Compound & Space group & Functional & Energy of formation [eV/atom] \\
\hline
As2Cs2Ni & #63 & r²SCAN & -0.52 \\
Ag2F6Xe & #64 & r²SCAN & -1.07 \\